Q: What does DFT (PBEsol) give for InSn3 (space group Fm-3m, no. 225) (uniaxially strained by +1.6% along [111])?
A: The density of states N(E) averaged over approximately EF ± 0.2 eV is 0.582 states/eV per atom, the E_strained − E_unstrained is 0.251 meV per atom and the axial stress under uniaxial loading (tensile positive) is -0.180 GPa.

Task: estimate the DFT (PBEsol) result for LaB6 (space group Pm-3m, no. 221) (uniaxially strained by -0.75% along [001]).
Answer: density of states N(E) averaged over approximately EF ± 0.2 eV 0.125 states/eV per atom, E_strained − E_unstrained 0.872 meV per atom and axial stress under uniaxial loading (tensile positive) -3.701 GPa

Q: What does DFT (PBEsol) give for HfRhSi (space group P-62m)?
A: The density of states N(E) averaged over approximately EF ± 0.2 eV is 0.602 states/eV per atom.

Task: estimate the revTPSS result for Ni5Ga3 (space group Cmmm) (+3% uniaxial strain along [100]).
Answer: density of states N(E) averaged over approximately EF ± 0.2 eV 0.455 states/eV per atom

Q: What does DFT (r2SCAN) give for CaAg3 (space group I4/mmm, no. 139)?
A: The density of states N(E) averaged over approximately EF ± 0.2 eV is 0.374 states/eV per atom and the Fermi velocity averaged over the Fermi surface is 9.190 10⁵ m/s.

Q: What does DFT (LDA) give for PdIr3Ge4 (space group Pm, no. 6)?
A: The density of states N(E) averaged over approximately EF ± 0.2 eV is 0.325 states/eV per atom.

Q: What does DFT (PBEsol) give for CsCl-type PdAl?
A: The density of states N(E) averaged over approximately EF ± 0.2 eV is 0.321 states/eV per atom and the Fermi velocity averaged over the Fermi surface is 9.762 10⁵ m/s.

Q: What does DFT (LDA) give for B2 AuCd (space group Pm-3m, no. 221)?
A: The density of states N(E) averaged over approximately EF ± 0.2 eV is 0.243 states/eV per atom, the Fermi velocity averaged over the Fermi surface is 15.42 10⁵ m/s, the modulus of rigidity (Hill average) is 17.16 GPa, the E_Hill is 49.38 GPa, the second-order elastic constant C11 is 134.9 GPa and the second-order elastic constant C12 is 134.0 GPa.
When AuCd (Pm-3m) is measured, the C11 is 90.3 GPa (bcc, single crystal, ordered) and the C12 is 82.9 GPa (bcc, single crystal, ordered).